DFT results

HSE06 hybrid DFT run on CaAu4Al8Si (space group P4mm), neutral Au-on-Al antisite (site 1 of 4), 28-atom cell finished: density of states within about 0.4 eV of the Fermi level = 0.242 states/eV per atom
r2SCAN meta-GGA run on tetragonal Ca₂HfPt₄Ga₃ (space group P4̄m2) finished: lattice constant a = 4.150 Å, lattice constant c = 11.20 Å
r²SCAN+D3(BJ) run on rhombohedral NaBi₂TaO₆ (space group R3), W_{Ta}, 1-in-4 replacement (remark: doubtful: it includes the strain energy of another functional's geometry) finished: substitution energy = 3.91 eV
r2SCAN meta-GGA run on monoclinic ScHf₃Al₈ (space group Cm), Ga_{Al} (site 2 of 4), 1-in-24 replacement finished: density of states within about 0.4 eV of the Fermi level = 0.331 states/eV per atom
HSE06 hybrid DFT run on trigonal Sr₂YS₃ (space group P3̄m1), (112̄0) slab, 8.1 Å thick film finished: density of states within about 0.2 eV of the Fermi level = 0.306 states/eV per atom
HSE06 hybrid DFT run on cubic Nb₄GeSe₈ (space group F4̄3m), (001) slab, 10.4 Å thick film finished: ionization potential = 5.11 eV
HSE12s run on trigonal Hf₃Co₂Zn₃ (space group P31m), Nᵢ⁰, simulation box of 24 atoms finished: density of states within about 0.4 eV of the Fermi level = 0.442 states/eV per atom
optB88-vdW run on tetragonal GaGe₂Sb (space group I4̄2d), Ga_{Ge}⁰, supercell size: 32 atoms, reference: pure elements (remark: doubtful: it includes the strain energy of another functional's geometry) finished: formation energy = -0.05 eV
DFT (PBEsol) run on NdO2 (space group C2/m) finished: volume = 13.9 Å³/atom
r2SCAN meta-GGA run on monoclinic MnPtRhPd₆ (space group Cm) (remark: not the ground state) finished: volume = 14.8 Å³/atom
HSE06 hybrid DFT run on trigonal CoPt₂Ni₃ (space group P3̄m1), (101̄0) slab, 4.6 Å thick film finished: calculated band gap = 0.00 eV
HSE06 hybrid DFT run on tetragonal Ta₃B₂ (space group P4/mbm), (101) slab, 7.2 Å thick film finished: density of states within about 0.2 eV of the Fermi level = 0.339 states/eV per atom